{"formula": "BaCeAgSe3", "sg": "#63", "xc": "r2SCAN+rVV10 shifted to the HSE06 gap", "refractive index at long wavelengths": 2.36, "electronic permittivity": 5.55, "refractive index at 589 nm": 2.46, "birefringence at long wavelengths": 0.055, "birefringence at 589 nm": 0.064, "onset of direct absorption at 1 per μm [eV]": 2.71}
{"formula": "Hg2PdNpO6", "sg": "C2/m", "xc": "r2SCAN shifted to the HSE06 gap", "refractive index at long wavelengths": 2.53, "electronic permittivity": 6.39, "refractive index at 589 nm": 2.70, "birefringence at long wavelengths": 0.319, "birefringence at 589 nm": 0.333, "onset of direct absorption at 1 per μm [eV]": 2.88}
{"formula": "Cs3KTl2Br6", "sg": "C2/m", "xc": "r2SCAN+rVV10 shifted to the HSE06 gap", "refractive index at long wavelengths": 1.79, "electronic permittivity": 3.20, "refractive index at 589 nm": 1.84, "birefringence at long wavelengths": 0.014, "birefringence at 589 nm": 0.016, "Abbe number": 24}
{"formula": "Sc2Br2Cl", "sg": "#12", "xc": "r2SCAN+rVV10 shifted to the HSE06 gap", "refractive index at long wavelengths": 2.63, "electronic permittivity": 6.89, "refractive index at 589 nm": 1.75, "birefringence at long wavelengths": 0.113, "birefringence at 589 nm": 0.569, "onset of direct absorption at 1 per μm [eV]": 1.31}
{"formula": "Fr2RbMoF6", "sg": "Fm-3m", "xc": "r2SCAN+U shifted to the HSE06 gap", "refractive index at long wavelengths": 1.59, "electronic permittivity": 2.53, "refractive index at 589 nm": 1.61, "Abbe number": 63, "onset of direct absorption at 1 per μm [eV]": 6.85, "calculated onset above band gap [eV]": 3.17}
{"formula": "NaGaNb(PO4)3", "sg": "#161", "xc": "r2SCAN shifted to the HSE06 gap", "refractive index at long wavelengths": 1.73, "electronic permittivity": 2.99, "refractive index at 589 nm": 1.77, "birefringence at long wavelengths": 0.007, "birefringence at 589 nm": 0.005, "Abbe number": 28}
{"formula": "TbSb2O4Cl", "sg": "P4/mmm", "xc": "r2SCAN shifted to the HSE06 gap", "refractive index at long wavelengths": 2.31, "electronic permittivity": 5.34, "refractive index at 589 nm": 2.44, "birefringence at long wavelengths": 0.105, "birefringence at 589 nm": 0.063, "onset of direct absorption at 1 per μm [eV]": 2.49}
{"formula": "Ba3CdTc2O9", "sg": "#164", "xc": "r2SCAN shifted to the HSE06 gap", "refractive index at long wavelengths": 2.99, "electronic permittivity": 8.95, "birefringence at long wavelengths": 1.325, "birefringence at 589 nm": 0.582, "onset of direct absorption at 1 per μm [eV]": 1.49, "calculated onset above band gap [eV]": 0.03}
{"formula": "Cs2TcBr5Cl", "sg": "#107", "xc": "r2SCAN+rVV10 shifted to the HSE06 gap", "refractive index at long wavelengths": 2.01, "electronic permittivity": 4.04, "refractive index at 589 nm": 2.13, "birefringence at long wavelengths": 0.050, "birefringence at 589 nm": 0.077, "Abbe number": 8.7}
{"formula": "CuAlGe2S6", "sg": "#15", "xc": "r2SCAN shifted to the HSE06 gap", "refractive index at long wavelengths": 2.46, "electronic permittivity": 6.04, "refractive index at 589 nm": 2.67, "birefringence at long wavelengths": 0.033, "birefringence at 589 nm": 0.044, "onset of direct absorption at 1 per μm [eV]": 2.62}
{"formula": "C6H16Cl2CuN8O2S2", "sg": "#14", "xc": "r2SCAN+rVV10 shifted to the HSE06 gap", "refractive index at long wavelengths": 1.76, "electronic permittivity": 3.11, "refractive index at 589 nm": 1.81, "birefringence at long wavelengths": 0.228, "birefringence at 589 nm": 0.251, "onset of direct absorption at 1 per μm [eV]": 2.74}
{"formula": "Al2SeSBr2", "sg": "#8", "xc": "r2SCAN+rVV10 shifted to the HSE06 gap", "refractive index at long wavelengths": 2.00, "electronic permittivity": 4.00, "refractive index at 589 nm": 2.05, "birefringence at long wavelengths": 0.089, "birefringence at 589 nm": 0.095, "Abbe number": 27}